First-principles data

Q: What does r²SCAN give for the (01-12) face of PtAu [R-3m, rhombohedral]?
A: The ΔE_ads of undissociated N2 at the r²SCAN level is -0.36 eV.

Q: What does HSE give for Sm2Mn2O7 [Fd-3m, cubic] (remark: 4f levels left out)?
A: The calculated direct band gap is 2.45 eV.

Task: estimate the HSE result for K2NiF4-type Ba2ZrO4.
Answer: calculated direct band gap 4.79 eV and calculated band gap with SOC 4.61 eV

Task: estimate the r²SCAN result for the (110) surface of NiPdSi2 [Pmc21] (remark: on (110), next to Si).
Answer: r²SCAN co-adsorption energy of adjacent H2O fragments -2.14 eV

Task: estimate the r²SCAN result for the (131) face of LiPd2Ag3 [Cmmm, orthorhombic].
Answer: WF 4.42 eV

Task: estimate the DD-r2SCANH with spin-orbit coupling result for Ca4ZrN4 [P-1, triclinic].
Answer: calculated energy gap 2.68 eV

Q: What does r²SCAN give for YSeS [Immm, orthorhombic]?
A: The atomic volume is 24.0 Å³/atom.

Q: What does GGA-PBEsol give for La4GeSe3 [I4/mmm]?
A: The density ρ is 6.44 g/cc, the energy relative to the most stable decomposition products is -6 meV per atom and the density of states at the Fermi level is 0.41 per eV per atom.

Task: estimate the r2SCAN+U result for inverse trirutile Cr2WO6.
Answer: density ρ 6.81 g/cc and energy relative to the most stable decomposition products -19 meV per atom
In the lab, it shows a density of 6680 kg/m³.

Q: What does r2SCAN+rVV10 give for the (102) surface of Cd3BeS4 [I-42m]?
A: The E_vac − E_CBM (semilocal DFT) is 4.17 eV and the semilocal ionization energy is 6.37 eV.

Q: What does r²SCAN give for CoSb2-type iridium pernitride?
A: The heat of formation is 0.31 eV atom⁻¹.

Task: estimate the TASK result for AgCuZnSiTe4 [I-4, tetragonal].
Answer: calculated energy difference ΔEg between the smallest direct and fundamental band gaps in TASK 0.00 eV